In6As2PSb3 [C2/m] by TM -> density of states N(E) averaged over approximately E$_F$ ± 0.4 eV 0.456 states/eV per atom
cubic TaRhPtCu [F$\bar{4}$3m] by HISS -> density of states N(E) averaged over approximately E$_F$ ± 0.2 eV 0.532 states/eV per atom, average band velocity magnitude at E$_F$ 5.068 10⁵ m/s
rhombohedral Sr$_3$W$_2$O$_9$ [R$\bar{3}$m] by PBEsol -> formation energy per atom -2.75 eV per atom
tetragonal FeNi$_3$ [I4/mmm] by r2SCAN -> theoretical band gap 0.00 eV
monoclinic Cs$_2$KRbAu$_2$P$_2$ [Pm], at a pressure of 2 GPa by HSE06 -> distance from P to its farthest first-shell neighbor 2.397 Å, ΔV/V$_0$ -8.294 %
anatase-type zirconium dioxide by r2SCAN -> unit cell dimension a 4.014 Å, unit-cell edge length c 10.70 Å, ρ$_{calc}$ 4.750 g/cm³, avg. NN distance r$_{NN}$ 2.073 Å, mean interatomic distance between zirconium and its 6 nearest neighbouring atoms 2.100 Å [experimental value: ZrO2 (phase not stated): density = 5.68 g/cm³ (powder, 298 K)]
rhombohedral In$_2$Ga$_3$P$_4$Sb [R3m], biaxially strained by -0.8% in the (0001) plane by r2SCAN -> lowest Γ-point phonon frequency excluding acoustic modes (imaginary reported as negative) 39.45 cm-1
tetragonal VReAs [P4/nmm] by PBEsol -> density of states N(E) averaged over approximately E$_F$ ± 0.4 eV 0.771 states/eV per atom, highest Γ-point phonon frequency of the simulation cell 346.5 cm-1
rhombohedral Cd$_2$Mg$_3$S$_2$Te$_3$ [R3m] by r2SCAN (remark: without LO-TO splitting) -> highest optical phonon frequency at Γ 310 cm-1
lutetium cobalt iridium germanide LuCoIrGe₂ [I-4m2, no. 119], +1.5% biaxial (001) strain at constant perpendicular cell length by PET-OMat-S (machine-learned potential) -> total energy per atom referenced to zero strain 7.033 meV/atom, average in-plane normal stress (+ tensile, − compressive) 4.361 GPa
orthorhombic AlMo$_5$ [Cmmm] by PBEsol -> theoretical band gap 0.00 eV
trigonal In$_2$PSb [P3m1] by HISS (remark: doubtful: the gap is so narrow that the bands may be inverted) -> hole eff. mass (directional harmonic avg.) 0.140 m₀